First-principles data

DFT-PBEsol gives Rb2InBr5 (rubidium indium bromide) in #123 (remark: doubtful) a reciprocal of the direction-averaged inverse hole effective mass of 1.070 m₀.
DFT (LDA) predicts that B2CSe in I-42d has a reciprocal of the direction-averaged inverse hole effective mass of 0.350 m₀, a Voigt–Reuss–Hill shear modulus of 192.3 GPa, a VRH-averaged elastic modulus E of 441.7 GPa, a C11 of 422.0 GPa and a C12 of 78.51 GPa.